[GGA-PBEsol] AuCdPdPt (P2/m, No. 10): volume = 16.2 Å³ per atom
[GGA-PBEsol] Cd4SeTe3 (R3m), at 2 GPa: calculated band gap = 0.47 eV
[GGA-PBE] Li4NiSi2Zn (P-3m1, No. 164): largest spin moment on one atom = 0.000 μB
[PET-OMat-S (machine-learned potential)] Ti6AlInC2 (Pmma), +3% biaxial strain in the (100) plane: volume = 15.6 Å³ per atom
[GGA-PBEsol] ZrNbCN (P4/mmm), +3.6% biaxial strain in the (001) plane: lattice constant a = 3.290 Å, lattice constant c = 4.480 Å, density = 7.195 g/cm³, mean distance to the nearest neighbour = 2.240 Å, shortest distance from N to its first shell of neighbours = 2.240 Å, longest distance from N to its first shell of neighbours = 2.326 Å
[HSE06] Ba2O6PbTi (Fm-3m, No. 225): calculated band gap = 2.89 eV
[GGA-PBEsol] C3Hf2NTi2 (R3m, No. 160), under uniaxial strain of +1.6% in the [1-100] direction: volume = 11.1 Å³ per atom
[HSE06] O6SnSr2Ti (Pmm2, No. 25): calculated smallest direct gap = 4.224 eV